Q: What does optB88-vdW give for a neutral Ta-on-As antisite in TaSiAs in P4/nmm (24-atom cell)?
A: The DOS near E$_{F}$ (about ±0.4 eV) is 0.309 states/eV per atom.

Task: estimate the r2SCAN result for RuSi$_{2}$ in Fm$\bar{3}$m.
Answer: DOS near E$_{F}$ (about ±0.4 eV) 0.601 states/eV per atom

Q: What does r2SCAN give for delta3-MoN?
A: The DOS near E$_{F}$ (about ±0.4 eV) is 0.358 states/eV per atom.

Q: What does PBE give for a magnesium atom occupying a zinc lattice site (MgZn) in ZnPb in Pm$\bar{3}$m (1-in-16 replacement)?
A: The DOS near E$_{F}$ (about ±0.4 eV) is 0.474 states/eV per atom.

Task: estimate the PBE result for fcc Ir in Fm-3m (remark: doubtful: the average over energy may be far from the value at the Fermi level itself, and can even change the other way).
Answer: DOS near E$_{F}$ (about ±0.4 eV) 0.864 states/eV per atom

Task: estimate the LDA result for a hydrogen atom occupying a carbon lattice site (HC) (site 5 of 5) in C$_{5}$Si$_{7}$ in P3m1 (20% H substitution).
Answer: DOS near E$_{F}$ (about ±0.4 eV) 0.120 states/eV per atom

Task: estimate the LDA result for a silicon atom occupying a bismuth lattice site (SiBi) in BiTaN$_{2}$S in P$\bar{6}$m2 (1-in-6 replacement).
Answer: DOS near E$_{F}$ (about ±0.4 eV) 0.123 states/eV per atom

Task: estimate the PBE result for Fe$_{2}$Ni$_{3}$ in R$\bar{3}$m.
Answer: DOS near E$_{F}$ (about ±0.4 eV) 1.230 states/eV per atom, spin polarization near the Fermi level -49.07 % and maximum site-projected spin moment 2.539 μ_B